Simulation summary

GGA-PBEsol run on NbNiCuAl (110) surface (space group No. 216), 6.3 Å slab finished: electronic density of states near the Fermi level (within about 0.2 eV) = 0.706 states/eV per atom
GGA-PBEsol run on Sc2CuGa2 (010) surface (space group No. 12), 8.2 Å slab finished: electronic density of states near the Fermi level (within about 0.2 eV) = 0.882 states/eV per atom
GGA-PBEsol run on RhIn2 (10-10) surface (space group No. 189), 12.8 Å slab finished: electronic density of states near the Fermi level (within about 0.2 eV) = 0.486 states/eV per atom
GGA-PBEsol run on Au2Ga5, (001)-oriented film, thickness ≈ 10 Å, indices referred to the ordered cell, Hg substituted for the outermost Au finished: electronic density of states near the Fermi level (within about 0.2 eV) = 0.349 states/eV per atom
HSE run on Y6C2N (space group C2/m), (010) surface, 5.3 Å film finished: electronic density of states near the Fermi level (within about 0.2 eV) = 0.696 states/eV per atom
optB88-vdW run on LaPtGa2 (space group No. 63) finished: electronic density of states near the Fermi level (within about 0.2 eV) = 0.628 states/eV per atom
DFT-LDA run on Cu2Al (space group Cmcm), (001) surface, 10.6 Å film finished: electronic density of states near the Fermi level (within about 0.2 eV) = 0.287 states/eV per atom
HSE03 run on Ru2PtNiAl4 (11-20) surface (space group No. 166), 8.4 Å slab (remark: doubtful) finished: electronic density of states near the Fermi level (within about 0.2 eV) = 0.335 states/eV per atom
BLYP run on Ca2Zn3 (space group Immm), (100) surface, 6.6 Å film finished: electronic density of states near the Fermi level (within about 0.2 eV) = 0.616 states/eV per atom
HISS+SOC run on Ta2WMo6, (100)-oriented film, thickness ≈ 12 Å, indices referred to the ordered cell, Co substituted for the outermost Mo finished: electronic density of states near the Fermi level (within about 0.2 eV) = 0.373 states/eV per atom
HSE12s+SOC run on Ba2YS3, (10-10)-oriented film, thickness ≈ 14 Å, indices referred to the ordered cell, Pb substituted for the outermost Ba finished: electronic density of states near the Fermi level (within about 0.2 eV) = 0.330 states/eV per atom
r²SCAN run on Ca3InGa, (001)-oriented film, ~8 Å thick ({110} of the parent tetragonal lattice), outermost Ca replaced by Y (remark: doubtful) finished: electronic density of states near the Fermi level (within about 0.2 eV) = 0.889 states/eV per atom
vdW-DF-cx run on AlB2-type BaGa2 (11-20) surface, 4.4 Å slab (remark: doubtful) finished: electronic density of states near the Fermi level (within about 0.2 eV) = 0.473 states/eV per atom
GGA-PBEsol run on Sc4PdIn3 (110) surface (space group No. 123), 4.6 Å slab finished: electronic density of states near the Fermi level (within about 0.2 eV) = 1.145 states/eV per atom
GGA-PBEsol run on PtNi3 (010) surface (space group No. 12), 3.9 Å slab finished: electronic density of states near the Fermi level (within about 0.2 eV) = 1.786 states/eV per atom, spin polarization near the Fermi level = -80.70 %, maximum spin magnetic moment on a single atom = 0.888 μB
mBEEF run on GdCr2Si2 (space group I4/mmm) finished: electronic density of states near the Fermi level (within about 0.2 eV) = 0.675 states/eV per atom, spin polarization near the Fermi level = -21.10 %, maximum spin magnetic moment on a single atom = 6.875 μB
AM05 run on Nb2Ru (space group P-3m1), (10-10) surface, 7.8 Å film finished: electronic density of states near the Fermi level (within about 0.2 eV) = 1.003 states/eV per atom
DFT-LDA run on PdAu2Zn6 (100) surface (space group No. 12), 8.3 Å slab (remark: doubtful) finished: electronic density of states near the Fermi level (within about 0.2 eV) = 0.366 states/eV per atom
GGA-PBEsol run on MoNi2Si2 (100) surface (space group No. 127), 6.7 Å slab finished: electronic density of states near the Fermi level (within about 0.2 eV) = 0.653 states/eV per atom
HISS run on CoPt2Ni4 (100) surface (space group No. 12), 8.4 Å slab finished: electronic density of states near the Fermi level (within about 0.2 eV) = 0.263 states/eV per atom, spin polarization near the Fermi level = -15.67 %, maximum spin magnetic moment on a single atom = 2.531 μB
r²SCAN run on ScRhSi3 (100) surface (space group No. 65), 5.9 Å slab finished: electronic density of states near the Fermi level (within about 0.2 eV) = 0.592 states/eV per atom
r²SCAN run on CoGa2 (010) surface (space group No. 70), 4.3 Å slab finished: electronic density of states near the Fermi level (within about 0.2 eV) = 0.692 states/eV per atom
HSE run on BaAuGa2 (space group Cmcm), (001) surface, 14.4 Å film finished: electronic density of states near the Fermi level (within about 0.2 eV) = 0.437 states/eV per atom
HISS run on Y2ScAg (110) surface (space group No. 123), 4.9 Å slab finished: electronic density of states near the Fermi level (within about 0.2 eV) = 0.788 states/eV per atom
vdW-DF2 run on AuZn5 (space group P-62m) finished: electronic density of states near the Fermi level (within about 0.2 eV) = 0.179 states/eV per atom
AM05 run on PtZn3 (space group No. 139) finished: electronic density of states near the Fermi level (within about 0.2 eV) = 0.280 states/eV per atom
GGA-PBEsol run on Hf2MoPd (space group Fm-3m), (110) surface, 11.5 Å film finished: electronic density of states near the Fermi level (within about 0.2 eV) = 0.726 states/eV per atom
HSE run on PdIn, (001) film, about 10 Å thick finished: electronic density of states near the Fermi level (within about 0.2 eV) = 0.267 states/eV per atom
GGA-PBEsol run on Fe2Co2Ge (0001) surface (space group No. 166), 12.4 Å slab finished: electronic density of states near the Fermi level (within about 0.2 eV) = 0.627 states/eV per atom, spin polarization near the Fermi level = -16.22 %, maximum spin magnetic moment on a single atom = 2.880 μB
GGA-PBEsol run on Ni3Te2Se4 (010) surface (space group No. 12), 3.7 Å slab finished: electronic density of states near the Fermi level (within about 0.2 eV) = 0.778 states/eV per atom
vdW-DF2 run on TiVCrMn (110) surface (space group No. 99), 6.1 Å slab (remark: doubtful: the cells may be in different spin or electronic states, so their differences needn't come from the stated change) finished: electronic density of states near the Fermi level (within about 0.2 eV) = 1.213 states/eV per atom
GGA-PBEsol run on Ti2NbCN2 (110) surface (space group No. 107), 8.6 Å slab finished: electronic density of states near the Fermi level (within about 0.2 eV) = 0.408 states/eV per atom